Computed values

Calculations on Se(Te) (site 3 of 3) in SnPt₃S₅Te₃ (P1) (1 in 6) with mBEEF (remark: doubtful: it includes the strain energy of another functional's geometry) yield a substitution energy E_sub of -0.02 eV.

Calculations on Pd substituting for Si in Hf3Si2 (P4/mbm) (1 in 12) with mBEEF (remark: doubtful: it includes the strain energy of another functional's geometry) yield a substitution energy E_sub of 0.85 eV.

Calculations on Se(S) (site 6 of 8) in hafnium tin platinum sulfide (HfSn₂PtS₈) (P3m1) (1 in 24) with rVV10 yield a substitution energy E_sub of 0.38 eV.

With DFT (PBEsol), we obtain for Pd substituting for Ni (site 1 of 3) in TaNi7 (P-6m2) (1 in 21) a substitution energy E_sub of -0.08 eV.

With DFT-LDA, we obtain for Au(In) in corundum-type diindium trioxide (R3̄c) (1 in 12) (remark: doubtful: it includes the strain energy of another functional's geometry) a substitution energy E_sub of 5.53 eV.

Calculations on Bi(Ti) in orthorhombic lanthanum titanium trioxide (1 in 8) with r2SCAN meta-GGA yield a substitution energy E_sub of 7.49 eV.

With r²SCAN-L, we obtain for F(N) in Nb₂WCN₂ (P6̄m2) (1 in 8) (remark: doubtful: it includes the strain energy of another functional's geometry) a substitution energy E_sub of 1.63 eV.

Calculations on Ga substituting for Ge (site 1 of 2) in La8Ge5Bi (I-4) (1 in 10) with DFT (PBEsol) yield a substitution energy E_sub of 0.94 eV.

Calculations on N(S) (site 4 of 4) in tantalum tungsten vanadium sulfide (TaWV₂S₈) (P6̄m2) (1 in 24) with rVV10 yield a substitution energy E_sub of 1.74 eV.

Calculations on Ge substituting for Sb in Ba6PtSb2 (P31m) (1 in 6) with HSE06 hybrid DFT yield a substitution energy E_sub of 1.34 eV.

Calculations on Cu(Pt) in Mg-Pt-Pd-Au compound Mg₄Pt₂PdAu (R3̄m) (1 in 8) with r2SCAN meta-GGA yield a substitution energy E_sub of 1.68 eV.

Calculations on N(O) (site 2 of 4) in scandium aluminum oxide (Sc₃AlO₆) (Cmc2₁) (1 in 24) with HSE06 hybrid DFT (remark: doubtful: it includes the strain energy of another functional's geometry) yield a substitution energy E_sub of 5.51 eV.

Calculations on Si(S) in 2H-tantalum disulphide (1 in 16) with vdW-DF2 (remark: doubtful: it includes the strain energy of another functional's geometry) yield a substitution energy E_sub of 3.77 eV.

With MACE-MPA-0 (machine-learned potential), we obtain for Te substituting for Se (site 1 of 2) in Pb4SSe3 (Cmmm) (1 in 12) a substitution energy E_sub of 0.50 eV.

With r²SCAN+rVV10, we obtain for Au(Rh) in Y-Ir-Rh compound Y₂IrRh (P4/mmm) (1 in 8) a substitution energy E_sub of -0.02 eV.

Calculations on Li(Ga) in Ba-Zn-Ga compound BaZnGa (P6̄m2) (1 in 8) with DFT (PBEsol) yield a substitution energy E_sub of 0.75 eV.

With DFT (PBEsol), we obtain for Bi substituting for Se (next to 3 Pd) in a sheet of PdSnSe3 (1 in 12) a substitution energy E_sub of 0.49 eV.

Calculations on Nb(Sc) in scandium cobalt antimonide (ScCo₄Sb₂) (P4₂/mnm) (1 in 4) with r2SCAN meta-GGA yield a substitution energy E_sub of 2.04 eV.

With PET-OMat-S (machine-learned potential), we obtain for Cr(Cu) in stannite CZGeSe (1 in 8) a substitution energy E_sub of 0.71 eV.

With HSE06 hybrid DFT, we obtain for Bi(S) in LiSbS (P2₁/m) (1 in 8) a substitution energy E_sub of 3.08 eV.

With r2SCAN meta-GGA, we obtain for Bi substituting for Al in V3Al (Pm-3n) (1 in 8) (remark: doubtful) a substitution energy E_sub of 1.06 eV.

With r2SCAN meta-GGA, we obtain for Ir substituting for Rh in TiRhCo2 (P4/mmm) (1 in 8) (remark: doubtful: a missing or small moment may come from starting with too little spin, or none) a substitution energy E_sub of -0.32 eV.

Calculations on Sc(Zr) in Zr-Pd-Al compound Zr₂Pd₉Al (P4/mmm) (1 in 4) with mBEEF (remark: doubtful: it includes the strain energy of another functional's geometry) yield a substitution energy E_sub of 0.03 eV.

Calculations on O(F) in strontium copper fluoride (SrCuF₄) (I4/mcm) (1 in 16) with vdW-DF-C09 (remark: doubtful: it includes the strain energy of another functional's geometry) yield a substitution energy E_sub of 1.93 eV.